{"compound": "Pt thermal ALD on Pt(111) with Pt(CH2CHCH2)2 as the precursor and CH3CH2OH as the co-reactant", "system": "doses: 10 Pa for 2 s then 100 Pa for 10 s, with 5 s purges", "method": "a mean-field microkinetic model on RPBE//rev-vdW-DF2 (worse than guessing on published processes)", "remark": "this model missed its lab check; the precursor already loosens a ligand as it lands; the model has no sink for the precursor's carbon, so any that stays limits growth; unlimited, CVD-like growth from an endless supply of gas, with solid C favoured", "net growth per cycle (GPC) of Pt at 200 °C [atoms/nm²]": 0.28, "net growth per cycle (GPC) of Pt at 300 °C [atoms/nm²]": 5.4, "net growth per cycle (GPC) of Pt at 400 °C [atoms/nm²]": 5.3}
{"compound": "reaction Co(tmeda)Cl2* + Si* → Co(tmeda)Cl* + SiCl* on Co/Si-terminated CoSi2(110)", "system": "tmeda: tetramethylethylenediamine", "method": "rev-vdW-DF2", "cobalt-chlorine distance in the activated complex (bond being broken) [angstrom]": 3.09, "length of the forming Cl-Si bond in the transition state [angstrom]": 2.76, "rigid-slab imaginary frequency at the first-order saddle point, given as a positive number [1/cm]": 65, "transition-state net Bader charge of the adsorbate [e]": -0.16, "ZPE difference between transition state and initial state [eV]": -0.02}
{"compound": "bridged organosilica glass (SiCOH) with 25% CH2 and 75% O bridges (simulated as Si32C16O48H32)", "system": "reaction Si-C + H2S → Si-SH + H-C of one molecule with one Si-C bond, molecule in place before attack on Si with 2 O and 2 C ligands, at one bond of length 1.85 Å selected for a low TS, leaving C attached to 2 H and 2 Si at 106°, 111° and 114° relative to the bond", "method": "r2SCAN+rVV10", "remark": "the glass is a bond-switching model", "partial charge of the attacked silicon from Bader analysis [e]": 3.03, "net Bader charge on the departing C [e]": -1.47, "partial charge (Bader) on the molecule's S [e]": 0.03, "q_Bader(transferred H) [e]": 0.00}
{"compound": "ferroelectric orthorhombic HfO2", "system": "Mg–Mg defect pair (Mg_Hf–Mg_Hf), charge -1, spin 1/2, about C1 symmetry, nucleus: Mg with 7 O at 1.95 to 2.35 Å, part of the defect, 2.06 Å from the atom with the most spin", "method": "PBEsol on HSE06 geometries", "remark": "this charge is never the stable one; the electron may be partly the host's own; the isotropic part lacks core polarization", "isotropic part of the ²⁵Mg hyperfine tensor [MHz]": 0.68, "axial component b of the ²⁵Mg hyperfine tensor (A∥ = A_iso + 2b) [MHz]": -0.30}
{"compound": "GaAs", "system": "vacancy–O defect pair (V_As–O_As), M_tot = 1 μ_B at q = -1, M_tot = 0 μ_B at q = -2, metastable state at q = -1", "method": "HSE06", "remark": "one charge is never the lowest (negative U); the same atoms are lower as another defect", "configuration-coordinate difference ΔQ between the q = -1 and q = -2 equilibrium geometries [amu^½ Å]": 8.33, "ΔR_max between charge states -1 and -2 [angstrom]": 0.71}
{"compound": "InAlP2", "space_group": "P-4m2", "system": "Be on Al's site", "method": "DD-RSH-CAM", "remark": "this charge state isn't settled", "d_min(Be–P), q = 0 [angstrom]": 2.22, "magnitude of the Be displacement from its lattice site for defect charge 0 [angstrom]": 0.01}
{"compound": "GaP", "system": "Pd dopant on a Ga site (Pd_Ga), charge -3, atom: P with 3 Ga at 2.30 Å and 1 Pd at 2.31 Å, 2.3 Å from the defect", "method": "r²SCAN", "ground-state partial charge on phosphorus from Bader analysis [e]": -0.62, "Bader charge difference Δq of P (defective minus pristine crystal) [e]": 0.18}
{"compound": "dissociation of adsorbed SiH3Cl into SiH3* and Cl* on Si-terminated MoSi2(112) (tetragonal phase) bearing 9.7 CO per nm²", "system": "simulation cell of 1.24 nm² in the surface plane", "method": "harmonic transition-state theory on RPBE//rev-vdW-DF2", "remark": "the layer has a lower arrangement that the search missed; the surface itself rearranges; counts from the reactant's rearranged layer; the top may be too high, as its layer is in a higher form than the reactant's; may include a further rebuilding of the surface; only an estimate, as no saddle converged", "log10 γ (reaction probability per gas-phase collision with the surface, no blocking by the layer, 300 °C)": -32.9}
{"compound": "Ni3Si", "space_group": "Pm-3m, cubic", "system": "anti-site disordering, long-range order parameter S = 0.74 (S = 1 fully ordered, S = 0 fully random), ferromagnetic starting moments", "method": "r2SCAN on PBEsol geometries", "remark": "this functional tends to overestimate metals' moments", "mean absolute local magnetic moment [μ_B]": 0.08, "largest local magnetic moment magnitude [μ_B]": 0.86}
{"compound": "Nb at the Rh(111)/TiN(111) coincidence interface with Ti-terminated TiN", "system": "1 solute per 1.00 nm², 16:13 surface unit cell match, twist angle 13.9°, TiN strain -0.4% and -0.4%", "method": "PBEsol", "remark": "the same calculation in r2SCAN missed its lab check; an idealized interface, with no sites tried inside the TiN; the conductor would break within itself first", "Rice-Wang change in cleavage work per impurity atom (negative when embrittling), impurity left on the Rh side of the cleaved interface [eV]": -0.40}
{"compound": "In2 adsorbed on single-layer 1T-HfS2", "system": "lowest in energy among the heaped or upright isomers", "method": "r2SCAN+rVV10", "shortest In-In distance in the cluster [angstrom]": 3.03, "min. distance to a surface sulfur atom [angstrom]": 2.66, "sum of the Bader charges of the cluster atoms [e]": 1.11, "Hirshfeld-partitioned net spin moment on the supported cluster [μ_B]": 0.3, "energy to detach the cluster from the support with its shape held frozen (positive if bound) [eV]": 1.63}
{"compound": "ordered Ga0.5Al0.5Sb", "space_group": "P-4m2, tetragonal", "system": "Mn interstitial (Mn_i), ordered alloy", "method": "r2SCAN+rVV10 with HSE06 band edges", "remark": "a lower state may be missing; spin-orbit coupling matters here, and is left out; less sure for a partly filled d or f shell", "trap level Et − Ev (2+/+) [eV]": 0.50, "trap depth Ec − Et (2+/+) [eV]": 0.59}
{"compound": "adsorbed OCHCHCO on Rh(100)", "method": "detailed balance with unit sticking on optB88-vdW//rev-vdW-DF2", "remark": "the same calculation in rev-vdW-DF2 missed its lab check on binding energies", "desorption rate constant at 200 °C, log10(k/s⁻¹)": -10.4, "desorption rate constant at 300 °C, log10(k/s⁻¹)": -5.2, "desorption rate constant at 400 °C, log10(k/s⁻¹)": -1.5}
{"compound": "bare a-Al2O3 surface", "system": "C atom (in CH3O; bonded to 3 H and O) of reacted MeOH (split into CH3O (on Al) and H (on O)), θ = 0.90 nm⁻²", "method": "PBEsol ΔSCF on r2SCAN+rVV10 geometries", "remark": "one small patch, and a learned potential made the glass; other products may be lower", "C 1s core-level binding energy (CLBE, from the surface's pre-adsorption vacuum level, aligned to one measured peak) [eV]": 291.70}
{"compound": "4H-SiC", "system": "N–Cl defect pair (N_C–Cl_C), 4H polytype, charge -1, spin 1/2, on the hexagonal site of C and the hexagonal site of C, about C1 symmetry, nucleus: Si with 3 C at 1.83 to 1.84 Å and 1 Cl at 2.43 Å, with the most spin", "method": "PBEsol on HSE06 geometries", "net unpaired spin inside the atomic Voronoi polyhedron [electrons]": 0.246}
{"compound": "the reaction SiClF2* → SiClF* + F* on Si/Ti-terminated Ti5Si3(0001)", "method": "harmonic transition-state theory on rev-vdW-DF2", "remark": "this method missed its lab check on barriers; the program warned about an electronic state; no saddle was found on the path", "base-10 logarithm of the forward reaction rate constant in s⁻¹ at 200 °C": 8.6, "base-10 logarithm of the forward reaction rate constant in s⁻¹ at 300 °C": 9.6, "base-10 logarithm of the forward reaction rate constant in s⁻¹ at 400 °C": 10.2, "log10 of the reverse reaction rate per site in s⁻¹ at unit coverages and 300 °C": 0.7}
{"compound": "cubic BAs", "space_group": "F-43m", "system": "Be on B's site next to a vacancy of B, in its lowest form at each charge", "method": "DD-r2SCAN", "remark": "the spin is unsure; not checked against measurements", "algebraically smallest eigenvalue of Pij, the elastic dipole tensor, in the 0 charge state (positive if the crystal expands) [eV]": -7.5, "middle principal value of the elastic dipole tensor Pij at q = 0 (positive = expands the crystal) [eV]": 4.3, "elastic dipole tensor, max. principal value (q = 0, > 0 for expansion) [eV]": 13.5}
{"compound": "a-InZnO (In:Zn = 2:1)", "system": "Zn atom (bonded to 4 O at 1.92 to 2.02 Å), defect-free, melt-quenched sample 5", "method": "r²SCAN", "remark": "such values missed their lab check; a learned potential made the glass", "nuclear quadrupole coupling constant C_Q of ⁶⁷Zn [MHz]": 16.5, "EFG tensor asymmetry": 0.85}
{"compound": "the reaction Mo(acac)* + H* → Mo* + Hacac* on Mo(111)", "system": "Hacac: acetylacetone (enol), acac: acetylacetonate", "method": "rev-vdW-DF2", "remark": "this method missed its lab check; the saddle is only one stage's, and another may be higher; DFT didn't follow the whole path", "activation energy Ea (reference: reactants adsorbed separately) [eV]": 2.19}
{"compound": "clean β2(2×4) reconstruction of InAs(001)", "system": "reaction AsH2C(CH3)3(g) → AsHC(CH3)3* + H* (dissociative adsorption) at the two atoms of one dimer (bare As and bare As), outermost-layer dimer, 2.96 nm² slab cell", "method": "HSE06-D3(BJ)//r2SCAN+rVV10", "remark": "not checked against measurements; the adsorbed state is at another site", "precursor-state adsorption energy before reaction (negative = bound) [eV]": -1.28}
{"compound": "rhombohedral Sb2Te3", "space_group": "R-3m", "system": "Rh on Sb's site", "method": "HSE06", "remark": "this method missed its lab check", "only stable charge state [e]": 0.00}
{"compound": "transition state of the gas-phase reaction Hf(MeCp)2(CH3)2 + cyclo[NHSiH2NHSiH2] → Hf(NHSiH2NHSiH2(cyclo[C(CH3)CHCHCHCH]))(MeCp)(CH3)2", "system": "singlet path; second reactant: a molecular model of a silazane ring of two Si; surface modeled: silicon nitride", "method": "ωB97X-D3(BJ)", "r(Si–C) for the bond being formed [angstrom]": 2.06, "BO_Mayer(Si–C) of the forming bond": 0.64}
{"compound": "near-interface O vacancy complexed with 2 H atoms at Al2O3/Ge(001)", "system": "0.4 Å deep in a-Al2O3 from interface 1 (top (001) surface of Ge)", "method": "r²SCAN", "remark": "one site in one model; one charge is only metastable; the passivant doesn't stay bonded at the defect; includes a wider rearrangement of the stack; the same calculation in HSE06 missed its lab check", "+1/0 trap level above the germanium valence band edge [eV]": -0.24}
{"compound": "the reaction Ru(acac)2(CO)2* → Ru(CH3C(O)CHC(CH2)O)(acac)(CO)2* + H* on Ru(10-15) precovered with 8.9 H per nm²", "system": "1.69 nm² cell, acac: acetylacetonate", "method": "r2SCAN+rVV10//rev-vdW-DF2", "remark": "the same calculation in rev-vdW-DF2 missed its lab check on clean surfaces' barriers; it binds differently on the clean surface", "transition-state energy relative to that on the clean surface, both referenced to the gas phase [eV]": 1.22}